DFT results

r2SCAN molecular dynamics gives one impact of a neutral 50 eV Ar atom on dimerized Si(100) (2×1) with a single Br chemisorbed on every dimer atom (normal incidence, b(Br) = 0.93 Å and b(Si) = 0.70 Å, with Br 2.1 Å above the top and Si at it, Ts = 0 K, depth counted from the highest atom of the host, positive below) (remark: one trajectory, not a mean) a kinetic energy of the slab (at 0.8 fs) of 0.00 eV, a kinetic energy of the slab (at 5 fs) of 0.00 eV, a kinetic energy of the slab (at 9.2 fs) of 0.00 eV, a kinetic energy of the slab (at 13.5 fs) of 0.07 eV, a kinetic energy of the slab (at 18.2 fs) of 1.70 eV and a kinetic energy of the slab (at 20.4 fs) of 5.10 eV.

r2SCAN molecular dynamics gives one impact of a neutral 50 eV Ar atom on Si0.5Ge0.5(100)-(2×1), with one Cl on each dimer atom (incident along the normal, aimed at a point 0.1 Å from the highest atom, which is Cl, on a line that passes 0.10 Å from Cl 2.0 Å above the top and 0.75 Å from Ge at the top, slab at 0 K, depths below the host's highest atom, negative above it) (remark: one trajectory, not a mean) a kinetic energy of the slab (at 46.7 fs) of 43.27 eV, a kinetic energy of the slab (at 71 fs) of 30.17 eV, a kinetic energy of the slab (at 94.2 fs) of 30.00 eV, a kinetic energy of the slab (at 117.7 fs) of 19.55 eV, a kinetic energy of the slab (at 141 fs) of 16.62 eV and a kinetic energy of the slab (at 183 fs) of 10.34 eV.

r2SCAN molecular dynamics gives one impact of a neutral 50 eV Ar atom on bare Cu(111) slab (θi = 55° from the normal, impact parameters b1 = 1.03 Å and b2 = 1.82 Å (both top-layer Cu), Ts = 0 K, depth = 0 at the topmost host atom, negative above) (remark: one trajectory, not a mean) a kinetic energy of the slab (at 26.1 fs) of 0.05 eV, a kinetic energy of the slab (at 30.6 fs) of 1.27 eV, a kinetic energy of the slab (at 31.6 fs) of 2.36 eV, a kinetic energy of the slab (at 45.8 fs) of 8.72 eV, a kinetic energy of the slab (at 66 fs) of 8.91 eV and a kinetic energy of the slab (at 80.8 fs) of 6.40 eV.

r2SCAN molecular dynamics gives one impact of a neutral 25 eV Ar atom on α-quartz SiO2(0001), geminal silanol density 9.7 nm⁻², loaded with 5.6 nm⁻² HCl (normal incidence, aimed 0.1 Å from the highest Si atom, on a line passing 1.22 Å from an Cl 0.6 Å above the top and 0.10 Å from an Si 1.1 Å below the top, slab at 0 K, depths below the host's highest atom, negative above it) (remark: the total energy wasn't well conserved; one trajectory, not a mean) a kinetic energy of the slab (at 1.2 fs) of 0.00 eV, a kinetic energy of the slab (at 7.1 fs) of 0.00 eV, a kinetic energy of the slab (at 13 fs) of 0.01 eV, a kinetic energy of the slab (at 19 fs) of 0.38 eV, a kinetic energy of the slab (at 24.1 fs) of 2.67 eV and a kinetic energy of the slab (at 26.9 fs) of 5.03 eV.